* HfTi2Co4Sn2Sb (Imm2): PBEsol density ρ 9.13 g/cm³, formation energy ΔE_cp relative to the most competing phases 62 meV per atom, total density of states (TDOS) at E_F 0.51 per eV per atom
* Zn3O2 (I-4m2): r2SCAN density ρ 6.09 g/cm³, E_coh per atom 3.30 eV/atom, total density of states (TDOS) at E_F 0.056 per eV per atom
* Ba2IrO3N (Immm): r2SCAN density ρ 8.19 g/cm³, formation energy ΔE_cp relative to the most competing phases 138 meV per atom, E_coh per atom 5.24 eV/atom, total density of states (TDOS) at E_F 0.20 per eV per atom
* ordered LaErIn1.5Al0.5 (Fmm2): r2SCAN density ρ 7.44 g/cm³, total density of states (TDOS) at E_F 0.565 per eV per atom
* NaTmZnWO6 (P21): r2SCANh density ρ 7.95 g/cm³
* SrScSiBO6 (P21/c): r2SCAN density ρ 4.05 g/cm³, formation energy ΔE_cp relative to the most competing phases 55 meV per atom, E_coh per atom 6.57 eV/atom
* Ga5HfO3 (P21/c), no spin: r2SCAN density ρ 6.92 g/cm³, E_coh per atom 4.82 eV/atom, total density of states (TDOS) at E_F 0.142 per eV per atom
* Fe3Rh4Sn (Im-3m): r2SCAN density ρ 10.25 g/cm³, formation energy ΔE_cp relative to the most competing phases 58 meV per atom, E_coh per atom 5.13 eV/atom, total density of states (TDOS) at E_F 0.70 per eV per atom
* NbMoMn3P5 (Pmn21): r2SCAN+rVV10 density ρ 5.98 g/cm³, formation energy ΔE_cp relative to the most competing phases 17 meV per atom, E_coh per atom 4.80 eV/atom, total density of states (TDOS) at E_F 0.45 per eV per atom
* HfCo2Bi (P3): r2SCAN+rVV10 density ρ 12.21 g/cm³, formation energy ΔE_cp relative to the most competing phases 79 meV per atom, E_coh per atom 4.98 eV/atom, total density of states (TDOS) at E_F 0.30 per eV per atom
* Cu2Se3 (Pnma): r2SCAN+rVV10 density ρ 6.12 g/cm³, formation energy ΔE_cp relative to the most competing phases 97 meV per atom, E_coh per atom 3.34 eV/atom, total density of states (TDOS) at E_F 0.65 per eV per atom
* Sr2Cu2IrO5 (P2/m): r2SCAN density ρ 6.40 g/cm³, formation energy ΔE_cp relative to the most competing phases 317 meV per atom, E_coh per atom 4.66 eV/atom, total density of states (TDOS) at E_F 0.33 per eV per atom